bare Ge(100), with buckled dimers (p(2×2)), band of the Hf-N stretch of N bonded to two C and Hf (one mode per cell) at the reacting site after the step Hf(NEtMe)4 → Hf(NEtMe)3* + NEtMe*, 1.3 nm² cell / DFT-PBEsol (remark: not checked against measurements; another conformer than in r2SCAN+rVV10; the product may have lower forms; rough, from few k-points) / total in-plane IR intensity per cell (both components added) 2.1 km/mol
amorphous InGaZnO$_4$ surface model (OH coverage = 6.9 nm⁻²), band of the bend of OH bonded to Al, Ga and In (the higher in wavenumber of 2 such; one mode per cell) at the reacting site after the step O-H* + O-AlMe2* → (O)2AlMe* + CH4 (earlier: AlMe3 monomer binds at O-H and loses Me as CH4), 1.2 nm² per periodic cell / r2SCAN+rVV10 (remark: not checked against measurements; one small patch, and a learned potential made the glass; noisy force constants; the product may have lower forms) / IR intensity per cell with the field normal to the surface 27 km/mol